{"formula": "Rb3CeBi2S6", "sg": "#12", "xc": "r²SCAN+rVV10", "electron effective mass at 2° from the a axis [m₀]": 0.65, "conduction-band effective mass along b [m₀]": 0.72, "electron effective mass in a direction tilted 2 degrees from the perpendicular to the ab plane [m₀]": 10}
{"formula": "AgAs2O6", "sg": "#15", "xc": "DFT (r2SCAN)", "electron effective mass at 2° from the a axis [m₀]": 3.4, "conduction-band effective mass along b [m₀]": 4.4, "electron effective mass in a direction tilted 2 degrees from the perpendicular to the ab plane [m₀]": 7.0}
{"formula": "Na4ThMo4O16", "sg": "#88", "xc": "DFT (r2SCAN)", "electron effective mass in the ab plane [m₀]": 3.4, "electron effective mass me* along the c direction [m₀]": 6.8}
{"formula": "Rb3NpPu3S8", "sg": "R-3m", "xc": "r²SCAN+rVV10", "electron effective mass in the ab plane [m₀]": 2.4}